Within HSE, a Ba atom occupying a La lattice site (next to 4 Ag and 8 Si) in La₂AgSi₃ [Fmmm] (substituted fraction x = 1/8) is found to have an average DOS within approximately ±0.4 eV of the Fermi level of 0.351 states/eV per atom.

Within GGA-PBEsol, a neutral vacant Ir site (next to 8 Ir and 4 Rh) in Ir₃Rh [P4/mmm] (simulation box of 32 atoms) is found to have an average DOS within approximately ±0.4 eV of the Fermi level of 1.023 states/eV per atom.

Within PBEsol+U, BaZnGa₂Al [I4̄m2] is found to have an average DOS within approximately ±0.4 eV of the Fermi level of 0.354 states/eV per atom.

La₆In₂NO [Fm3̄m] was studied in HSE, where its average DOS within approximately ±0.4 eV of the Fermi level equals 0.401 states/eV per atom.

A neutral vacant Nb site (next to 6 N) in TaNb₃C₂N₂ [P6̄m2] (simulation box of 32 atoms) was studied in GGA-PBEsol, where its average DOS within approximately ±0.4 eV of the Fermi level equals 0.387 states/eV per atom.

Within r²SCAN, a Cd atom occupying a Pd lattice site (site 3 of 3) in YPd₆Cu₆ [C2/m] (substituted fraction x = 1/12) is found to have an average DOS within approximately ±0.4 eV of the Fermi level of 0.331 states/eV per atom.

SrRh₂O₆ [P3̄1m] was studied in TPSS, where its average DOS within approximately ±0.4 eV of the Fermi level equals 0.717 states/eV per atom, its spin polarization around the Fermi energy equals 1.30 % and its highest spin moment of any atom equals 0.626 Bohr magnetons.

Within r2SCAN+SOC, an In atom occupying a Nb lattice site (site 2 of 2) in NbSe₂ [P6₃/mmc] (substituted fraction x = 1/12) is found to have an average DOS within approximately ±0.4 eV of the Fermi level of 0.568 states/eV per atom.

Within r²SCAN, a Cd atom occupying an Ag lattice site in Sr₅PtAg₂ [C2/c] (dopant: Cd, 25%) is found to have an average DOS within approximately ±0.4 eV of the Fermi level of 0.612 states/eV per atom.

A neutral Ru vacancy in La5Ru2Zn [Fmmm] (32-atom cell) was studied in HSE, where its average DOS within approximately ±0.4 eV of the Fermi level equals 0.851 states/eV per atom.

A Zn atom occupying an In lattice site in ordered MgIn₀.₅Ga₀.₅ [P4/mmm] (dopant: Zn, 8.33%) was studied in HSEsol (remark: doubtful), where its average DOS within approximately ±0.4 eV of the Fermi level equals 0.297 states/eV per atom.

Y₃AuZn₂Ga₃ [P6̄2m] was studied in BEEF-vdW, where its average DOS within approximately ±0.4 eV of the Fermi level equals 0.495 states/eV per atom.

Within r²SCAN, a Sc atom occupying an Ir lattice site (13-fold site) in Ir₃Si [I4/mcm] (substituted fraction x = 1/24) is found to have an average DOS within approximately ±0.4 eV of the Fermi level of 0.541 states/eV per atom.

Within GGA-PBEsol, Cd substituting for Ti in TiPd2 [I4/mmm] (1 in 9) is found to have an average DOS within approximately ±0.4 eV of the Fermi level of 0.629 states/eV per atom.

Be4B [P4/nmm] was studied in DFT-LDA, where its average DOS within approximately ±0.4 eV of the Fermi level equals 0.084 states/eV per atom.

Within MN15-L, TaSi₂C₃ [Cm] is found to have an average DOS within approximately ±0.4 eV of the Fermi level of 0.258 states/eV per atom.

Within r²SCAN, a neutral Ir-on-Ni antisite in Hf₅IrNi₂ [Fmmm] (simulation box of 32 atoms) is found to have an average DOS within approximately ±0.4 eV of the Fermi level of 0.909 states/eV per atom.

Within r2SCAN+rVV10, an As atom occupying a Si lattice site in Fe₆CSi₂ [P6̄2m] (substituted fraction x = 1/6) is found to have an average DOS within approximately ±0.4 eV of the Fermi level of 0.488 states/eV per atom, a spin polarization around the Fermi energy of -56.85 %, a cell spin magnetic moment of 37.82 Bohr magnetons and a highest spin moment of any atom of 2.420 Bohr magnetons.

A Cl atom occupying a P lattice site in HfZrAsP [P6₃mc] (substituted fraction x = 1/8) was studied in r²SCAN, where its average DOS within approximately ±0.4 eV of the Fermi level equals 0.310 states/eV per atom.

Within HSE, Zr₂Ni₃CuGa₂ [P3m1] is found to have an average DOS within approximately ±0.4 eV of the Fermi level of 0.408 states/eV per atom.

Within r2SCAN+SOC, a neutral Sc-on-Al antisite in ScHfAl₄ [F4̄3m] (simulation box of 48 atoms) is found to have an average DOS within approximately ±0.4 eV of the Fermi level of 0.432 states/eV per atom.

Nb₂Mn₃Al [P6₃/mmc] was studied in rev-vdW-DF2, where its average DOS within approximately ±0.4 eV of the Fermi level equals 1.184 states/eV per atom, its spin polarization around the Fermi energy equals 41.75 % and its highest spin moment of any atom equals 0.882 Bohr magnetons.

Within r2SCAN+SOC, a neutral vacant Rh site (site 1 of 4) in Sc₂TaRh₉ [P4/mmm] (simulation box of 48 atoms) is found to have an average DOS within approximately ±0.4 eV of the Fermi level of 0.861 states/eV per atom.

HfTiZnN [Cmcm] was studied in SOGGA11, where its average DOS within approximately ±0.4 eV of the Fermi level equals 0.451 states/eV per atom.

Within HSE03, a Zn atom occupying a Ga lattice site in La₂Ga₂Sn [P4/mbm] (substituted fraction x = 1/12) is found to have an average DOS within approximately ±0.4 eV of the Fermi level of 0.505 states/eV per atom.

ScZn₂ [P6₃/mmc] was studied in DFT-LDA, where its average DOS within approximately ±0.4 eV of the Fermi level equals 0.875 states/eV per atom.

Within TM, a Sb atom occupying a Ti lattice site (15-fold site) in hexagonal Ti₅Si₃ (substituted fraction x = 1/20) is found to have an average DOS within approximately ±0.4 eV of the Fermi level of 0.769 states/eV per atom.

A Sn atom occupying a Ta lattice site (site 2 of 2) in 4Hb-TaS₂ (substituted fraction x = 1/12) was studied in r2SCAN+D3(BJ), where its average DOS within approximately ±0.4 eV of the Fermi level equals 0.495 states/eV per atom.

Within mTASK, an Ir atom occupying a Pt lattice site (site 3 of 3) in Th₃Pt₄ [R3̄] (dopant: Ir, 6.25%) is found to have an average DOS within approximately ±0.4 eV of the Fermi level of 0.547 states/eV per atom.

Within GGA-PBEsol, an Ag atom occupying a Mg lattice site in BaSrMgIn [F4̄3m] (substituted fraction x = 1/8) is found to have an average DOS within approximately ±0.4 eV of the Fermi level of 0.778 states/eV per atom.

Within GGA-PBEsol, a Fe atom occupying a Co lattice site in MgTl₂CoF₆ [Fm3̄m] (substituted fraction x = 1/4) is found to have an average DOS within approximately ±0.4 eV of the Fermi level of 0.417 states/eV per atom, a spin polarization around the Fermi energy of -100 %, a cell spin magnetic moment of 13 Bohr magnetons and a highest spin moment of any atom of 3.751 Bohr magnetons.

Within GGA-PBEsol, a neutral vacant C site in Y₄CNS₂ [P3̄m1] (simulation box of 32 atoms) is found to have an average DOS within approximately ±0.4 eV of the Fermi level of 0.353 states/eV per atom.